DFT results

| compound | case | method | remark | result |
|---|---|---|---|---|
| non-crystalline In–Ga–Zn oxide with [In]:[Ga]:[Zn] = 1:2:1 | O atom (bonded to 1 In, 1 Ga and 2 Zn at 1.87 to 2.36 Å), pristine structure from quench run 2 | LAK on r2SCAN geometries | such values missed their lab check; a learned potential made the glass | ¹⁷O QCC (C_Q) -2.36 MHz |
| non-crystalline In–Ga–Zn oxide with [In]:[Ga]:[Zn] = 4:2:3 | O atom (bonded to 1 In, 2 Ga and 1 Zn; to 1 In and 2 Ga without the defect; 3.68 Å from the defect) at interstitial H (charge -1; as a hydroxyl; nearest metals Ga at 2.4 Å, Zn at 2.6 Å, Zn at 2.8 Å, In at 2.9 Å and Ga at 3.0 Å) | HSE06 on r2SCAN geometries | such values missed their lab check; a learned potential made the glass; metals trap two of the electrons, and in HSE06 such forms are almost never as stable as charge +1 | ¹⁷O QCC (C_Q) 2.62 MHz |
| a-GaZnO (Ga:Zn = 1:5) | O atom (bonded to 4 Zn; 2.79 Å from the defect) at an O vacancy holding one H (charge -1; as H on metal; the missing O was bonded to 1 Ga and 3 Zn; nearest metals Zn at 1.4 Å, Zn at 1.9 Å, Zn at 2.0 Å, Ga at 2.3 Å and Zn at 3.3 Å) | HSE06 on r2SCAN geometries | such values missed their lab check; a learned potential made the glass; it may ionize in a larger cell; metals trap two of the electrons, and in HSE06 such forms are almost never as stable as charge +1 | ¹⁷O QCC (C_Q) 1.67 MHz |
| non-crystalline In–Ga–Zn oxide with [In]:[Ga]:[Zn] = 2:1:2 | O atom (bonded to 1 In, 1 Ga and 2 Zn; to 1 In and 2 Zn without the defect; 2.62 Å from the defect) at an O vacancy holding two H (charge 0; as two H on metals; the missing O was bonded to 2 In and 2 Zn; nearest metals In at 2.2 Å, In at 2.2 Å, Zn at 2.6 Å, Zn at 3.1 Å and In at 3.7 Å) | LAK on r2SCAN geometries | such values missed their lab check; a learned potential made the glass; the sign means little, as η is near 1 | ¹⁷O QCC (C_Q) -1.46 MHz |
| non-crystalline InGaZnO4 formed by cooling at 270 kelvin per picosecond | O atom (neighbours Ga at 1.84 Å (which has 4 O), Zn at 2.01 Å (4 O), Zn at 2.08 Å (4 O), Zn at 2.10 Å (4 O); 2.9 Å from the defect) at interstitial H (charge -1; as H on metal; nearest metals Zn at 1.6 Å, In at 1.9 Å, Zn at 2.9 Å, In at 3.1 Å and Ga at 3.2 Å) | LAK on r2SCAN geometries | such values missed their lab check; a learned potential made the glass; usually not the lowest form at this charge; the sign means little, as η is near 1 | ¹⁷O QCC (C_Q) 2.29 MHz; η_Q 1 |
| non-crystalline In–Ga–Zn oxide with [In]:[Ga]:[Zn] = 2:1:1 | O atom (bonded to 2 Ga and 2 Zn at 1.91 to 2.13 Å), pristine structure from quench run 2 | HSE06 on r2SCAN geometries | such values missed their lab check; a learned potential made the glass; the sign means little, as η is near 1 | ¹⁷O QCC (C_Q) -2.59 MHz |
| amorphous In-Ga-Zn oxide (In:Ga:Zn = 1:3:2) | O atom (neighbours Ga at 1.98 Å (which has 5 O), Zn at 1.98 Å (4 O), Ga at 2.02 Å (3 O), Zn at 2.05 Å (4 O); 3.27 Å from the defect) at an O vacancy holding one H (charge -1; as H on metal; the missing O was bonded to 1 In, 1 Ga and 2 Zn; nearest metals Zn at 1.4 Å, Ga at 1.6 Å, Zn at 2.3 Å, In at 2.4 Å and Ga at 3.4 Å) | r2SCAN | such values missed their lab check; a learned potential made the glass; it may ionize in a larger cell; metals trap two of the electrons, and in HSE06 such forms are almost never as stable as charge +1 | ¹⁷O QCC (C_Q) -2.04 MHz; η_Q 0.43 |
| a-InZnO (In:Zn = 5:1) | O atom (bonded to 2 In and 1 Zn at 1.89 to 2.08 Å), pristine structure from quench run 2 | HSE06 on r2SCAN geometries | such values missed their lab check; a learned potential made the glass | ¹⁷O QCC (C_Q) -5.34 MHz |
| amorphous In-Ga-Zn oxide (In:Ga:Zn = 3:1:2) | O atom (bonded to 2 In and 1 Ga; 3.01 Å from the defect) at an O vacancy (charge +2; the missing O was bonded to 3 In; nearest metals In at 2.1 Å, In at 2.2 Å, In at 2.6 Å, In at 2.7 Å and Zn at 3.6 Å) | r2SCAN | such values missed their lab check; a learned potential made the glass; the sign means little, as η is near 1 | ¹⁷O QCC (C_Q) 5.63 MHz; η_Q 0.96 |
| a-In2O3 | O atom (bonded to 4 In; 3.30 Å from the defect) at interstitial H (charge +1; as a hydroxyl; nearest metals In at 2.6 Å, In at 2.7 Å, In at 2.8 Å, In at 2.9 Å and In at 3.1 Å) | HSE06 on r2SCAN geometries | such values missed their lab check; a learned potential made the glass | ¹⁷O QCC (C_Q) -2.02 MHz |
| non-crystalline In–Ga–Zn oxide with [In]:[Ga]:[Zn] = 5:1:3 | O atom (bonded to 2 In and 1 Ga; 1.72 Å from the defect) at interstitial H (charge -1; as a hydroxyl; nearest metals Zn at 2.4 Å, In at 2.5 Å, In at 2.6 Å, In at 2.9 Å and In at 3.1 Å) | r2SCAN | such values missed their lab check; a learned potential made the glass; it may ionize in a larger cell; metals trap two of the electrons, and in HSE06 such forms are almost never as stable as charge +1; includes a lasting rearrangement of the glass | ¹⁷O QCC (C_Q) 3.69 MHz; η_Q 0.72 |
| amorphous In-Ga-Zn oxide (In:Ga:Zn = 1:1:2) | O atom (bonded to 2 In and 2 Zn; 2.77 Å from the defect) at interstitial H (charge +1; as a hydroxyl; nearest metals Zn at 2.5 Å, Zn at 2.6 Å, Zn at 2.6 Å, Zn at 2.9 Å and Zn at 3.0 Å) | LAK on r2SCAN geometries | such values missed their lab check; a learned potential made the glass; includes a lasting rearrangement of the glass | ¹⁷O QCC (C_Q) -3.06 MHz |